Calculated properties

- Bi4SiS4 in Cc: PET-OMat-S (machine-learned potential) lowest optical phonon at the zone centre (negative if imaginary) -27.32 cm⁻¹
- PdCo2Sn4 in C2/m: HSE06 lowest optical phonon at the zone centre (negative if imaginary) 94.28 cm⁻¹
- Sc2Ti2BiSb in I4mm: r2SCAN lowest optical phonon at the zone centre (negative if imaginary) 82.03 cm⁻¹
- Ti2Mo5 in C2/m: PET-OMAD-S (machine-learned potential) lowest optical phonon at the zone centre (negative if imaginary) 139.3 cm⁻¹
- Pb2HfZrO6 in P4/mmm: MACE-MPA-0 (machine-learned potential) lowest optical phonon at the zone centre (negative if imaginary) -119.3 cm⁻¹
- RePtS3Se in P3m1: rVV10 lowest optical phonon at the zone centre (negative if imaginary) 31.95 cm⁻¹
- C2H14F4O5TeZr in P-1: rVV10 lowest optical phonon at the zone centre (negative if imaginary) 27.53 cm⁻¹
- ZnN6 in C2: PET-MAD-S 1.6+D3(BJ) (machine-learned potential) lowest optical phonon at the zone centre (negative if imaginary) 46.80 cm⁻¹
- CuZnInSe3 in Cm: r2SCAN lowest optical phonon at the zone centre (negative if imaginary) 53.14 cm⁻¹
- Zn2InBi2 in I4/mmm: PBEsol lowest optical phonon at the zone centre (negative if imaginary) 46.78 cm⁻¹
- Mo4NiGaS8 in F-43m: PBEsol lowest optical phonon at the zone centre (negative if imaginary) 130.9 cm⁻¹
- Co2Pt2Cu3 in I4mm: PET-OMat-S (machine-learned potential) lowest optical phonon at the zone centre (negative if imaginary) 69.68 cm⁻¹
- InScCl6 in C2: PET-OMat-S+D3(BJ) (machine-learned potential) lowest optical phonon at the zone centre (negative if imaginary) 71.28 cm⁻¹
- Ru4CuAl3 in R-3m: SevenNet-l3i5 (machine-learned potential) lowest optical phonon at the zone centre (negative if imaginary) 103.5 cm⁻¹
- YMnIn in C2/m: PET-OMat-S (machine-learned potential) lowest optical phonon at the zone centre (negative if imaginary) 67.67 cm⁻¹
- Ag2Cu5 in I4/mmm, relaxed from I4/mmm: EAM (force field) lowest optical phonon at the zone centre (negative if imaginary) 66.57 cm⁻¹
- Sc3Ga in Immm: SevenNet-0 (machine-learned potential) lowest optical phonon at the zone centre (negative if imaginary) 61.21 cm⁻¹
- Sn3Ge5Se2Te6 in Cm: PET-OMat-S (machine-learned potential) lowest optical phonon at the zone centre (negative if imaginary) 23.60 cm⁻¹
- NbAlN in P4/nmm: PBEsol lowest optical phonon at the zone centre (negative if imaginary) 132.1 cm⁻¹
- InBr in Cmcm, -4.5% equibiaxial strain in (010): AM05 lowest optical phonon at the zone centre (negative if imaginary) 27.41 cm⁻¹
- CaLuSeS in P4mm: PBEsol lowest optical phonon at the zone centre (negative if imaginary) 53.09 cm⁻¹
- CrAu3 in Pm-3m: PBEsol lowest optical phonon at the zone centre (negative if imaginary) 87.14 cm⁻¹
- PbGe4SiN8 in I-4: PET-OMat-S (machine-learned potential) lowest optical phonon at the zone centre (negative if imaginary) 85.76 cm⁻¹
- Sr5PbSe6 in P-31m: GAM lowest optical phonon at the zone centre (negative if imaginary) 31.66 cm⁻¹
- Nb2MoGe2 in P4/mbm: PBEsol lowest optical phonon at the zone centre (negative if imaginary) 97.94 cm⁻¹
- HfTiVN4 in Cmc21: PET-OMat-S (machine-learned potential) lowest optical phonon at the zone centre (negative if imaginary) 72.96 cm⁻¹
- Lu2MoO6 in I-42m: PBEsol lowest optical phonon at the zone centre (negative if imaginary) 71.87 cm⁻¹
- CoCu3 in Cmmm: PET-OMat-S (machine-learned potential) lowest optical phonon at the zone centre (negative if imaginary) 117.6 cm⁻¹
- Ba2Zn7Sn in P-4m2: PET-OMat-S (machine-learned potential) lowest optical phonon at the zone centre (negative if imaginary) 33.34 cm⁻¹
- NiAl3 in Pmmm, -1.6% biaxial strain in the (001) plane: EAM (force field) lowest optical phonon at the zone centre (negative if imaginary) 169.6 cm⁻¹
- K2NaTa3O9 in P-3m1: MACE-MPA-0 (machine-learned potential) lowest optical phonon at the zone centre (negative if imaginary) -31.88 cm⁻¹
- Sn6Cd2TeSe7 in I4/mmm: PET-OMAD-S (machine-learned potential) lowest optical phonon at the zone centre (negative if imaginary) 21.95 cm⁻¹